Computed values

## wurtzite-structure AlN containing 33.3 at.% zinc and 16.7 at.% tantalum relative to total cations, 0 GPa, one Al<sub>24</sub>Zn<sub>16</sub>Ta<sub>8</sub>N<sub>48</sub> quasirandom supercell, lowest of the unconstrained ferroelectric switching paths found, 48 formula units
r2SCAN+rVV10 results
remark: not checked against measurements
ferroelectric switching energy barrier: 44.5 meV per formula unit

## wurtzite-type AlN with yttrium substituted on 41.7% of the cation sites, 0 GPa, one Al<sub>28</sub>Y<sub>20</sub>N<sub>48</sub> quasirandom supercell, lowest of the unconstrained ferroelectric switching paths found, 48 formula units
DFT (LDA) results
remark: not checked against measurements
ferroelectric switching energy barrier: 34.2 meV per formula unit

## polar orthorhombic (Pca21) HfO<sub>2</sub> with Ce on 6.25% of the cation sites, (001) film with ε<sub>xx</sub> = ε<sub>yy</sub> = 0% in the film plane, one Hf<sub>30</sub>Ce<sub>2</sub>O<sub>64</sub> SQS supercell, homogeneous reversal via space group Pbcm, O atoms traversing the cation planes
DFT (LDA) results
remark: not checked against measurements
ferroelectric switching energy barrier: 163.4 meV per formula unit
energy of the polarization-reversed state with respect to the starting state, for a fixed dopant arrangement: -0.2 meV per formula unit
ferroelectric polarization P<sub>s</sub> along c, half of the total reversal 2P_s: 69.2 μC/cm2

## wurtzite GaN with Ca on 33.3% of the cation sites and Ta on 16.7% of the cation sites, stress-free, one quasi-random Ga24Ca16Ta8N48 cell, lowest unconstrained path found for polarization reversal in 48 formula units
DFT (r2SCAN) results
remark: not checked against measurements
ferroelectric switching energy barrier: 31.0 meV per formula unit

## polar orthorhombic (Pca21) Hf<sub>0.5</sub>Zr<sub>0.5</sub>O<sub>2</sub> with Ge on 9.38% of the cation sites, stress-free, single Zr<sub>15</sub>Hf<sub>14</sub>Ge<sub>3</sub>O<sub>64</sub> special quasirandom structure, collective polarization reversal through the nonpolar tetragonal intermediate
DFT (r2SCAN) results
remark: not checked against measurements
ferroelectric switching energy barrier: 21.0 meV per formula unit
energy of the polarization-reversed state with respect to the starting state, for a fixed dopant arrangement: 17.7 meV per formula unit
ferroelectric polarization P<sub>s</sub> along c, half of the total reversal 2P_s: 36.8 μC/cm2

## wurtzite-type Al<sub>0.83</sub>Sc<sub>0.17</sub>N with gallium substituted on 33.3% of the cation sites, 0 GPa, one Al<sub>24</sub>Ga<sub>16</sub>Sc<sub>8</sub>N<sub>48</sub> quasirandom supercell, lowest of the unconstrained ferroelectric switching paths found, 48 formula units
HSE06 on r2SCAN+rVV10 geometries results
remark: not checked against measurements
ferroelectric switching energy barrier: 88.4 meV per formula unit

## polar orthorhombic (Pca21) Hf<sub>0.5</sub>Zr<sub>0.5</sub>O<sub>2</sub> with Y on 6.25% of the cation sites and F on 3.12% of the anion sites, zero external stress, single Hf<sub>15</sub>Zr<sub>15</sub>Y<sub>2</sub>O<sub>62</sub>F<sub>2</sub> SQS cell, concerted ferroelectric switching by O migration across the cation layers via Pbcm
r2SCAN+rVV10 results
remark: not checked against measurements
ferroelectric switching energy barrier: 141.2 meV per formula unit
energy of the polarization-reversed state with respect to the starting state, for a fixed dopant arrangement: 0.9 meV per formula unit
ferroelectric polarization P<sub>s</sub> along c, half of the total reversal 2P_s: 65.2 μC/cm2

## wurtzite-type AlN with scandium substituted on 8.33% of the cation sites, (0001)-oriented film at 0% biaxial strain, single Al<sub>44</sub>Sc<sub>4</sub>N<sub>48</sub> special quasirandom structure, lowest unconstrained polarization-switching path found for 48 formula units
HSE06 on r2SCAN+rVV10 geometries results
remark: not checked against measurements
ferroelectric switching energy barrier: 80.4 meV per formula unit

## wurtzite-type GaN with antimony substituted on 25% of the cation sites, zero stress, one Ga<sub>36</sub>Sb<sub>12</sub>N<sub>48</sub> SQS supercell, coherent switching path through the planar layered-hexagonal structure
DFT (PBEsol) results
remark: not checked against measurements; an electronic state is unsure
ferroelectric switching energy barrier: 398.5 meV per formula unit
energy of the polarization-reversed state with respect to the starting state, for a fixed dopant arrangement: 37.7 meV per formula unit

## wurtzite-structure AlN containing 25 at.% zinc and 25 at.% silicon relative to total cations, zero stress, one Al<sub>24</sub>Zn<sub>12</sub>Si<sub>12</sub>N<sub>48</sub> SQS supercell, coherent switching path through the planar layered-hexagonal structure
DFT (LDA) results
remark: not checked against measurements
ferroelectric switching energy barrier: 354.7 meV per formula unit
energy of the polarization-reversed state with respect to the starting state, for a fixed dopant arrangement: 9.7 meV per formula unit
ferroelectric polarization P<sub>s</sub> along c, half of the total reversal 2P_s: 141.6 μC/cm2

## wurtzite GaN with Mg on 8.33% of the cation sites and Hf on 8.33% of the cation sites, stress-free, one quasi-random Ga40Mg4Hf4N48 cell, uniform polarization reversal through the layered hexagonal structure
DFT (PBEsol) results
remark: not checked against measurements
ferroelectric switching energy barrier: 322.4 meV per formula unit
energy of the polarization-reversed state with respect to the starting state, for a fixed dopant arrangement: 3.2 meV per formula unit
ferroelectric polarization P<sub>s</sub> along c, half of the total reversal 2P_s: 126.4 μC/cm2

## polar orthorhombic (Pca21) Hf0.5Zr0.5O2 with Ce on 6.25% of the cation sites, (111) film at 0% biaxial strain, one quasi-random Hf15Zr15Ce2O64 cell, uniform polarization reversal with oxygen crossing the cation planes, through Pbcm
DFT (r2SCAN) results
remark: not checked against measurements
ferroelectric switching energy barrier: 161.4 meV per formula unit
energy of the polarization-reversed state with respect to the starting state, for a fixed dopant arrangement: 0.0 meV per formula unit
ferroelectric polarization P<sub>s</sub> along c, half of the total reversal 2P_s: 70.0 μC/cm2